We ran rev-vdW-DF2 on the elementary step SiHN(CH$_3$)$_2$* + * → N(CH$_3$)$_2$* + SiH* on Mo(321) (remark: not checked against measurements) and found that its reaction energy E$_{rxn}$, non-interacting separate adsorbates is -0.75 eV. We ran DD-RSH-CAM on interstitial W in HfO2 [P42/nmc] (remark: this charge state isn't settled) and found that its closest tungsten–oxygen distance, charge state +6 is 1.85 angstrom, its closest tungsten–oxygen distance, charge state +4 is 2.06 angstrom and its closest tungsten–oxygen distance, charge state +2 is 2.11 angstrom. When wurtzite Al$_{0.67}$Sc$_{0.33}$N alloyed with In at 2.08% of the cation sites (zero pressure, one Al$_{31}$Sc$_{16}$InN$_{48}$ SQS) is calculated with HSE06 on r2SCAN+rVV10 geometries (remark: this method missed its lab check), the theoretical VBM–CBM gap (counting any defect levels) is 4.65 eV. When gas-phase SiF$_2$BrI fragmenting into SiF$_2$I and atomic bromine is calculated with r2SCAN-D4//ωB97X-D3(BJ) (remark: not checked against measurements), the bond strength (BDE, 0 K) is 3.94 eV. We ran rev-vdW-DF2//r2SCAN+rVV10 on the reaction [C2H3O2]* + AlMe3 → Me* + [C2H3O2]AlMe2* (AlMe3 = trimethylaluminium) at a full inhibitor layer of acetic acid (bound by AcOH + OH* → C2H3O2* + H2O; 5.4 per nm²), less one molecule per cell, on a-Al$_2$O$_3$ (7.2 OH/nm²) (supercell area of 1.11 nm²) (remark: not checked against measurements; a chelated product may be lower; one patch of a glass that a learned potential made; other bonds change too; the reference layer relaxed to a lower form; the slab has a lower form) and found that its reaction energy to the adsorbed products, relative to the separated reactants is -0.32 eV. We ran HISS on defect complex V_O + 2 H near the heterointerface of an amorphous Al$_2$O$_3$ film on amorphous InGa$_3$Zn$_2$O$_8$ (in the amorphous Al$_2$O$_3$, 1.2 Å away from interface 1) (remark: one site in one model; one charge is only metastable; the glass itself may hold the carrier; includes a wider rearrangement of the stack; the same calculation in HSE06 missed its lab check) and found that its ε(+2/0) − E$_{VBM}$, a-InGa$_3$Zn$_2$O$_8$ is 4.26 eV. We ran B2GP-PLYP-D3(BJ)//ωB97X-D3(BJ) on electron-impact cracking of SiOCl(OH) gas to SiCl(OH)⁺ + O + 2e⁻ (remark: not checked against measurements) and found that its thermochemical threshold E$_{th}$(0 K) is 14.85 eV. We ran rev-vdW-DF2 on the reaction 2 RuAl(s) + Ru(chd)(CO)3(g) → Al2O3(s) + 3 Ru(s) + 7 C(s) + 2 CH4(g) (chd: 1,3-cyclohexadiene) (remark: this method missed its lab check, putting depositions too far uphill) and found that its electronic energy of reaction is -11.37 eV, its Gibbs free energy of reaction at 200 °C and 1 bar partial pressure of each gas is -11.20 eV, its Gibbs free energy of reaction at 300 °C and 1 bar partial pressure of each gas is -11.16 eV and its Gibbs free energy of reaction at 400 °C and 1 bar partial pressure of each gas is -11.09 eV. When the reaction SiH2OCH3* → CH3O* + SiH2* on Si-terminated NbSi2(10-12) is calculated with harmonic transition-state theory on rev-vdW-DF2 (remark: this method missed its lab check on barriers), the log10 of the backward rate constant in site⁻¹ s⁻¹ at 300 °C and unit coverages is 8.7. When polar orthorhombic (Pca21) Hf0.5Zr0.5O2 with Si on 6.25% of the cation sites and uncompensated vacancies on 3.12% of the O sites (stress-free, one quasi-random Hf15Zr15Si2O62 cell, single domain, axis 1 the long one and 3 along the polarization as counted from fluorite) is calculated with DFT-r2SCAN (remark: not checked against measurements; the polar phase is strongly distorted), the elastic stiffness coefficient c11 (Voigt notation) is 277 GPa, the elastic stiffness coefficient c22 (Voigt notation) is 367 GPa, the elastic stiffness coefficient c33 (Voigt notation) is 369 GPa, the elastic stiffness coefficient c23 (Voigt notation) is 121 GPa, the elastic stiffness coefficient c13 (Voigt notation) is 78 GPa and the elastic stiffness coefficient c12 (Voigt notation) is 111 GPa. When the isolated neutral He–He diatomic system (lowest electronic state obtained, classical binary collision, repulsive part of the potential only, energy in the centre-of-mass frame) is calculated with scalar-relativistic r2SCAN (remark: this method missed its lab check on noble gases' repulsion below 80 eV), the momentum-transport cross section for collisions at 100 eV is 0.307 Å² and the momentum-transport cross section for collisions at 300 eV is 0.0826 Å². We ran LAK on r2SCAN geometries on an In atom (bonded to 5 O; to 4 O without the defect; 2.40 Å from the defect) at interstitial H (charge +1; as a hydroxyl; nearest metals In at 2.4 Å, In at 2.7 Å, Zn at 2.8 Å, Ga at 2.8 Å and In at 2.9 Å) in InGaZnO$_4$ in the amorphous state (remark: such values missed their lab check, which had only other elements; a learned potential made the glass) and found that its indium-115 quadrupolar coupling C_Q is -186 MHz.